DFT-PBEsol predicts that intermetallic Sc3AuIn2 (#123) has a formation energy per atom of -0.6 eV atom⁻¹.
r²SCAN+SOC gives an intermetallic Sc3IrGa5(10-10) slab (#189) (slab thickness = 22.8 Å) (remark: doubtful: it includes the strain energy of another functional's geometry) a γ_surf of 1.6 J/m2.
DFT-PBEsol gives the (100) surface of GeSiC (I41md) (10.0 Å film) a vacuum work function of 4.7 eV.
SevenNet-l3i5 (machine-learned potential) predicts that intermetallic WNi2Cu (#123) has a frequency of the lowest Γ-point optical mode (negative values denote imaginary frequencies) of 99.83 cm-1.
hybrid DFT (HSE06) predicts that a neutral Te-on-Cu antisite in CaScCuS2Te (Cmcm) (36-atom cell, from the pure elements) (remark: doubtful: it includes the strain energy of another functional's geometry) has a defect formation energy of 4.1 eV.
r²SCAN+SOC predicts that an intermetallic LaCuGa(10-10) slab (#189) (slab thickness = 18.2 Å) has a DOS within ~0.2 eV of E_F of 0.656 states/eV per atom.
DFT (r2SCAN) gives As substituting for Bi in Au3Sn2Bi2 (C2/m) (25% As) an a of 12.80 Å, a lattice constant b of 4.344 Å, a cell parameter along the c axis of 7.418 Å, an average nearest-neighbor distance at the 5-coordinate dopant site of 2.760 Å and a volume change per atom of -4.258 %.
PET-OMat-S (machine-learned potential) gives a lithium-on-zinc substitution (site 1 of 3) in ordered Mg0.5Zn0.5S0.5Se0.5 (#8) (1 out of 9) a substitution energy E_sub of -0.3 eV.
SCAN gives the (11-20) surface of CdHgS2 (R3m) (8.3 Å film) an ionization energy of 6.0 eV.
DFT-PBEsol gives a niobium-on-scandium substitution (next to 12 Al, 1 La and 3 Sc) in intermetallic LaSc3Al8 (#156) (1 out of 9) a substitution energy E_sub of 0.8 eV.
DFT-PBEsol gives rhombohedral La2CoMnO6 a transverse sound velocity v_t of the polycrystalline aggregate of 2.499 km/s and an elastic Debye temperature θ_D of 374.7 K.
DFT (r2SCAN) gives a neutral gold vacancy in nickel gold oxide (Ni3AuO) (#221) (supercell of 35 atoms) an avg. 1NN radial relaxation around the defect (+ outward, − inward) of -0.009 Å and a displacement d_max of the most displaced host atom of 0.036 Å.
mBEEF gives the (001) surface of Pd3Ag8 (C2/m) (9.8 Å film) a vacuum work function of 4.4 eV.
DFT-PBEsol predicts that a (001) slab of iron bismuth fluoride (FeBi2F8) (#12) (slab thickness = 8.8 Å) has an ionization energy of 2.9 eV.
DFT (r2SCAN) predicts that intermetallic Fe2Pt5Ni3 (#123) has a DOS within ~0.4 eV of E_F of 0.908 states/eV per atom, a degree of spin polarisation around E_F of -62.10 % and a maximum spin magnetic moment on a single atom of 3.312 μ_B.
DFT (r2SCAN) predicts that a neutral Sc vacancy in MgScNb2N4 (P2/m) (32-atom cell) has an avg. 1NN radial relaxation around the defect (+ outward, − inward) of 0.099 Å and a displacement d_max of the most displaced host atom of 0.155 Å.